Simulation summary

1. orthorhombic Nb$_{4}$CN$_{3}$ (space group Imm2), +3.6% uniaxial strain along [010]: MACE-MPA-0 (machine-learned potential) E$_{strained}$ − E$_{unstrained}$ 24.61 meV atom⁻¹, tension-positive uniaxial stress 19.70 GPa
2. trigonal YLaO$_{3}$ (space group P3m1), +2.4% biaxial strain in the (0001) plane: PET-OMat-S (machine-learned potential) E$_{strained}$ − E$_{unstrained}$ 12.27 meV atom⁻¹, average of the two in-plane principal stresses (tension taken as positive) 5.130 GPa
3. trigonal MoV$_{2}$TaCN$_{3}$ (space group P3m1), +2.4% biaxial strain in the (0001) plane, other dimensions held: DFT (PBE) (remark: doubtful) E$_{strained}$ − E$_{unstrained}$ 23.89 meV atom⁻¹
4. tetragonal Cd$_{4}$Sc (space group I4/m), -3% uniaxial strain along [001], other dimensions held: AM05 (remark: doubtful: it includes the strain energy of another functional's geometry) E$_{strained}$ − E$_{unstrained}$ 11.38 meV atom⁻¹
5. zinc-blende InSb (space group F-43m), +3% biaxial strain in the (001) plane: DFT (PBEsol) E$_{strained}$ − E$_{unstrained}$ 9.566 meV atom⁻¹, average of the two in-plane principal stresses (tension taken as positive) 1.608 GPa
6. orthorhombic ordered Sn$_{0.75}$Ge$_{0.25}$O$_{2}$ (space group Cmmm), -1% uniaxial strain along [001]: rigid-ion Morse (force field) E$_{strained}$ − E$_{unstrained}$ 1.307 meV atom⁻¹, tension-positive uniaxial stress -3.812 GPa
7. CaH$_{2}$O$_{2}$, isolated sheet, +3% biaxial strain in its plane: DFT (PBEsol) E$_{strained}$ − E$_{unstrained}$ 7.604 meV atom⁻¹, mean normal membrane stress (tension positive) 1.692 N/m
8. KLiNb2O6 (space group R3), -1% biaxial strain in the (0001) plane: MACE-MPA-0 (machine-learned potential) E$_{strained}$ − E$_{unstrained}$ 2.087 meV atom⁻¹, average of the two in-plane principal stresses (tension taken as positive) -2.207 GPa
9. L10 GaTi (space group P4/mmm), +1.6% biaxial strain in the (001) plane: SevenNet-0 (machine-learned potential) E$_{strained}$ − E$_{unstrained}$ 2.631 meV atom⁻¹, average of the two in-plane principal stresses (tension taken as positive) 1.540 GPa
10. rhombohedral NiRu (space group R$\bar{3}$m), +1% biaxial strain in the (0001) plane: SevenNet-0 (machine-learned potential) E$_{strained}$ − E$_{unstrained}$ 3.642 meV atom⁻¹, average of the two in-plane principal stresses (tension taken as positive) 4.575 GPa
11. rhombohedral ordered Ge$_{0.25}$Si$_{0.75}$ (space group R3m), -3% biaxial strain in the (0001) plane: DFT (PBE) E$_{strained}$ − E$_{unstrained}$ 25.10 meV atom⁻¹, average of the two in-plane principal stresses (tension taken as positive) -6.579 GPa
12. NiV2O6 (space group P-1), +2% uniaxial strain along [001]: PET-OMat-S (machine-learned potential) E$_{strained}$ − E$_{unstrained}$ 1.853 meV atom⁻¹, tension-positive uniaxial stress 2.503 GPa
13. rhombohedral LiAsF$_{6}$ (space group R$\bar{3}$), -1% uniaxial strain along [11-20]: DFT-LDA E$_{strained}$ − E$_{unstrained}$ 0.190 meV atom⁻¹, tension-positive uniaxial stress -0.577 GPa
14. cubic HgRbF$_{3}$ (space group Pm$\bar{3}$m), +2% biaxial strain in the (001) plane: DFT (PBE) E$_{strained}$ − E$_{unstrained}$ 3.505 meV atom⁻¹, average of the two in-plane principal stresses (tension taken as positive) 1.661 GPa
15. GeSi7 (space group R3), -1.5% biaxial strain in the (0001) plane, other dimensions held: PET-OMAD-S (machine-learned potential) E$_{strained}$ − E$_{unstrained}$ 4.892 meV atom⁻¹, average of the two in-plane principal stresses (tension taken as positive) -2.819 GPa
16. Sn2SiGe3 (space group P3m1), -1.5% biaxial strain in the (0001) plane: GFN1-xTB (tight binding) E$_{strained}$ − E$_{unstrained}$ 4.401 meV atom⁻¹, average of the two in-plane principal stresses (tension taken as positive) -1.797 GPa
17. monoclinic Ni$_{5}$Pd$_{3}$ (space group P2/m), +2.25% shear strain between [100] and [010]: MEAM (force field) E$_{strained}$ − E$_{unstrained}$ 1.593 meV atom⁻¹, shearing stress (τ) 1.796 GPa
18. chalcopyrite SnCdSb$_{2}$, +0.75% biaxial strain in the (001) plane: DFT (PBEsol) E$_{strained}$ − E$_{unstrained}$ 0.485 meV atom⁻¹, average of the two in-plane principal stresses (tension taken as positive) 0.408 GPa
19. cubic Ti$_{2}$SrBaO$_{6}$ (space group Fm$\bar{3}$m), +1% biaxial strain in the (110) plane: DFT (PBE) E$_{strained}$ − E$_{unstrained}$ 2.516 meV atom⁻¹, average of the two in-plane principal stresses (tension taken as positive) 3.366 GPa
20. rhombohedral Ca$_{3}$SiGe$_{5}$ (space group R3), -2.4% biaxial strain in the (0001) plane, other dimensions held: PET-MAD-S 1.6 (machine-learned potential) E$_{strained}$ − E$_{unstrained}$ 13.87 meV atom⁻¹, average of the two in-plane principal stresses (tension taken as positive) -4.345 GPa
21. hexagonal SrKCO$_{3}$F (space group P$\bar{6}$m2), +1.5% uniaxial strain along [0001]: PET-MAD-S 1.6+D3(BJ) (machine-learned potential) E$_{strained}$ − E$_{unstrained}$ 1.160 meV atom⁻¹, tension-positive uniaxial stress 1.521 GPa
22. rhombohedral Al$_{2}$Ga$_{2}$InSb$_{5}$ (space group R3m), +5.4% shear strain between [11-20] and [1-100]: PET-OMat-S (machine-learned potential) E$_{strained}$ − E$_{unstrained}$ 7.712 meV atom⁻¹, shearing stress (τ) 1.464 GPa
23. monoclinic Al$_{2}$GaInO$_{6}$ (space group Cm), -1% biaxial strain in the (010) plane: r2SCAN meta-GGA E$_{strained}$ − E$_{unstrained}$ 2.372 meV atom⁻¹, average of the two in-plane principal stresses (tension taken as positive) -3.518 GPa
24. rhombohedral CdPb$_{3}$Se$_{2}$Te$_{2}$ (space group R3m), +0.75% shear strain between [11-20] and [1-100]: MACE-MPA-0 (machine-learned potential) E$_{strained}$ − E$_{unstrained}$ 0.066 meV atom⁻¹, shearing stress (τ) 0.090 GPa
25. tetragonal PdCoFe$_{2}$ (space group P4/mmm), -3.6% biaxial strain in the (001) plane: EAM (force field) E$_{strained}$ − E$_{unstrained}$ 5.415 meV atom⁻¹, average of the two in-plane principal stresses (tension taken as positive) -2.150 GPa
26. trigonal ordered SnS$_{1.25}$Se$_{0.75}$ (space group P3m1), -4.5% biaxial strain in the (0001) plane, other dimensions held: PBE+D3(BJ) E$_{strained}$ − E$_{unstrained}$ 50.94 meV atom⁻¹, average of the two in-plane principal stresses (tension taken as positive) -8.157 GPa
27. tetragonal ordered Hf$_{0.5}$Zr$_{0.5}$Se$_{2}$ (space group I$\bar{4}$m2), +3% uniaxial strain along [001], other dimensions held: DFT (PBE) E$_{strained}$ − E$_{unstrained}$ 2.021 meV atom⁻¹, tension-positive uniaxial stress 0.797 GPa
28. monoclinic GeSi$_{2}$N$_{4}$ (space group Pm), -3% uniaxial strain along [001]: DFT (PBE) (remark: doubtful) E$_{strained}$ − E$_{unstrained}$ 8.303 meV atom⁻¹
29. cubic CdRbF$_{3}$ (space group Pm$\bar{3}$m), +0.75% shear strain between [001] and [110]: PBE+SOC E$_{strained}$ − E$_{unstrained}$ 0.072 meV atom⁻¹, shearing stress (τ) 0.163 GPa
30. tetragonal ordered W$_{0.5}$Mo$_{0.5}$O$_{3}$ (space group P4/n), -1% uniaxial strain along [100]: PET-OMat-S (machine-learned potential) E$_{strained}$ − E$_{unstrained}$ 0.618 meV atom⁻¹, tension-positive uniaxial stress -1.382 GPa
31. trigonal InScYN$_{3}$ (space group P3m1), -0.8% biaxial strain in the (11-20) plane: DFT (PBEsol) E$_{strained}$ − E$_{unstrained}$ 2.216 meV atom⁻¹, average of the two in-plane principal stresses (tension taken as positive) -3.187 GPa
32. CoNiAl (space group P3m1), -1.5% biaxial strain in the (10-10) plane: DFT (PBEsol) (remark: doubtful) E$_{strained}$ − E$_{unstrained}$ 4.976 meV atom⁻¹